methylated amorphous SiO2 (a model of SiOCH), with 2.8 Si-CH3 and 1.4 OH per nm², tricarbonyl(trimethylenemethane)ruthenium adsorbed on a full inhibitor layer of pivalic acid (bound by tBuCOOH + OH* → C5H9O2* + H2O; 0.7 per nm²), 1.45 nm² cell | HSE06-D3(BJ)//r2SCAN+rVV10 (remark: not checked against measurements; one patch of a glass that a learned potential made; the slab may have a lower form) | energy change on adsorption of the intact molecule (negative if bound): -0.63 eV